According to PET-OMat-S (machine-learned potential), GaAlP2 (P-4m2) has a mixing enthalpy with respect to F-43m AlP and F-43m GaP of 1.192 meV per atom.